DFT-HSE06 run on O at an interstitial site in amorphous Ga-Zn oxide (Ga:Zn = 1:1 at. ratio), at a site where it rests at charge 0 as a peroxide ion, with O bonded to Zn at 1.99 Å, Ga at 2.01 Å, and O bonded to Ga at 1.89 Å, Fermi level at the conduction band minimum, against ½O2 (remark: a learned potential made the glass; not checked against measurements, and a related check on crystals missed; a single hole may be bound too weakly; one site in one model; includes a lasting rearrangement of the glass) finished: formation energy of the defect in the -1 charge state = -0.06 eV
RPBE on rescaled rev-vdW-DF2 geometries run on one Cl atom replacing one Al atom 5.4 Å under the Al-terminated (110) face of Al3Ti (remark: the same calculation in rev-vdW-DF2 missed its lab check on pure metals) finished: E_sub (Cl from HCl(g) − ½H2(g), Al to Al(s)) = 2.82 eV
DFT-r2SCAN run on a-InGaO (In:Ga = 1:2), O atom (bonded to 1 In and 2 Ga at 1.81 to 2.12 Å), defect-free, quenched sample 1 (remark: such values missed their lab check; a learned potential made the glass) finished: ¹⁷O quadrupole coupling constant (C_Q) = 5.47 MHz, EFG tensor asymmetry = 0.21
harmonic transition-state theory on optB88-vdW//rev-vdW-DF2 run on elementary step CHCHC* + * → CHC* + CH* on Ru(0001) (remark: the same calculation in rev-vdW-DF2 missed its lab check on barriers) finished: log10 k_fwd (s⁻¹) at 200 °C = 3.9, log10 k_fwd (s⁻¹) at 300 °C = 5.6, log10 k_fwd (s⁻¹) at 400 °C = 6.8, lg(k_rev/s⁻¹) at 300 °C, site-normalised, unit coverages = 2.4
ωB97M-V//ωB97X-D3(BJ) run on reaction AlH3(g) + e⁻ → AlH2⁺(g) + H(g) + 2e⁻ (remark: not checked against measurements) finished: thermodynamic threshold (T = 0 K) = 10.61 eV
ωB97M-V/SMD//B3LYP-D4 with 12 explicit outer waters run on aqueous-phase [Si(C6H6O7)(OH)2(H2O)], trigonal bipyramidal, singlet, ligand bound by 1 alcohol O and 1 carboxyl O, protonated at carboxyl O ×2; ligand, in any protonation state: citrate finished: Σq_IAO(outer H2O) = 0.29 e
ωB97M-V//ωB97X-D3(BJ) run on gas-phase dissociation SeH(OEt)⁻ → SeH + OEt⁻ (remark: not checked against measurements) finished: energy of dissociation at 0 K = 1.09 eV
DFT-HSE06 run on Si, Se–vacancy pair, charge 0, spin 1, about C3v symmetry, nucleus: Se with 3 Si at 2.43 Å, part of the defect, 3.71 Å from the atom with the most spin (remark: the ground state is unsure) finished: N↑ − N↓ in the atom's Voronoi cell = 0.020 electrons, site-projected net spin of s character (PAW sphere) = -0.002 electrons, integrated p spin density inside the atomic PAW sphere = 0.002 electrons, integrated d spin density inside the atomic PAW sphere = 0.002 electrons
RPBE//rev-vdW-DF2 run on Rh(CH3)(PF3)2/Rh(211) (remark: the same calculation in rev-vdW-DF2 missed its lab check; some starts fell apart, so it may be short-lived) finished: formation energy (reference states: Rh(s), CH4(g), HF(g), PH3(g), H2(g)) = -2.45 eV
B2GP-PLYP-D3(BJ)//ωB97X-D3(BJ) run on gaseous AsH2(OMe), name: methoxyarsine (remark: not checked against measurements; the ion is at best metastable) finished: adiabatic EA = -0.42 eV, vertical detachment energy of the anion = 0.60 eV
ωB97M-V/C-PCM//B3LYP-D4 run on reaction of OH⁻ with the cyclic SiF2O(SiH2O) cluster in water (strained SiO2 model, breaking the Si–O bond of SiF2-O), 3 further explicit waters, etchant at 1 mol/L, associative path (remark: this method missed its lab check; the change with temperature is unreliable; rough, as its top isn't a saddle) finished: base-10 logarithm of the per-bond Eyring rate in s⁻¹ at 80 °C and an etchant concentration of 1 mol L⁻¹ = 5.5
CCSD(T)//ωB97X-D3(BJ) run on the gas-phase dissociation ZnFI → ZnF + I (remark: not checked against measurements) finished: ΔE_diss(0 K) = 3.27 eV